Calculated properties

We ran rev-vdW-DF2 on the band of the bend of OH bonded to Hf and Si (one mode per cell) at the reacting site before the step O-HfCl3* + H2O → O-HfCl2(OH)* + HCl (earlier: HfCl4 binds at O-H and loses Cl as HCl) on α-cristobalite SiO2(101) with 4.9 single silanols per nm² (1.6 nm² cell) (remark: not checked against measurements) and found that its infrared intensity (per cell, field normal to the surface) is 110 km/mol.